low-cristobalite SiO2(101) (single-silanol coverage: 4.9 nm⁻²), band of the Mo-O stretch of O bonded to Mo (one mode per cell) at the reacting site before the step O-MoOCl3* + H2O → O-MoOCl2(OH)* + HCl (earlier: MoOCl4 binds at O-H and loses Cl as HCl), 1.6 nm² surface cell | PBEsol (remark: not checked against measurements) | infrared band strength per cell for out-of-plane polarisation: 10 km/mol
H-terminated Si(100)-(2×1) (one H per dimer atom), band of the C-C stretch of CH bonded to two C and Ru (mixed with the bend of CH bonded to two C and Ru; the 2nd highest in wavenumber of 3 such; one mode per cell) at the reacting site after the step Si-H* + Ru(EtCp)(dmpd) → Si-Ru(EtCp)* + Hdmpd (dmpd = 2,4-dimethylpentadienyl), 1.2 nm² surface cell | PBEsol (remark: not checked against measurements; the product may have lower forms; rough, from few k-points) | IR intensity per cell summed over both in-plane directions: 3.6 km/mol
a-InGaZnO4 terminated by OH at an areal density of 6.9 nm⁻², band of the symmetric C-H stretch of CH3 bonded to C (2 modes per cell) at the reacting site before the step O-SiH2(NEt2)* + H2O → O-SiH2(OH)* + HNEt2 (earlier: SiH2(NEt2)2 binds at O-H and loses NEt2 as HNEt2), 1.2 nm² surface cell | rev-vdW-DF2 (remark: not checked against measurements; one small patch, and a learned potential made the glass) | infrared band strength per cell for out-of-plane polarisation: 9.3 km/mol
β-Si3N4(0001) with NH2 and NH coverages of 6.0 and 6.0 nm⁻², band of the bend of SiH bonded to two Cl and N (mixed with the symmetric Si-N stretch of NH bonded to two Si; skeletal bend at SiH bonded to two Cl and N; the lower in wavenumber of 2 such; one mode per cell) at the reacting site after the step N-H* + SiHCl3 → N-SiHCl2* + HCl, 1.5 nm² surface cell | PBEsol (remark: not checked against measurements; the product may have lower forms) | infrared band strength per cell for out-of-plane polarisation: 7.4 km/mol
α-Al2O3(0001) (hydroxylated, bridging OH: 15.3 nm⁻²), band of the O-C stretch of CH3 bonded to O (2 modes per cell) at the reacting site after the step O-H* + SiPh(OMe)3 → O-SiPh(OMe)2* + MeOH, 1.4 nm² surface cell | rev-vdW-DF2 (remark: not checked against measurements; the product may have lower forms) | infrared band strength per cell for out-of-plane polarisation: 82 km/mol
clean Ru(0001), band of the rock of CH3 bonded to three Ru (the higher in wavenumber of 2 such; one mode per cell) at the reacting site after the step GaMe3 → GaMe2* + Me*, 1.0 nm² surface cell | r²SCAN+rVV10 (remark: not checked against measurements; the product may have lower forms) | infrared band strength per cell for out-of-plane polarisation: 0.0 km/mol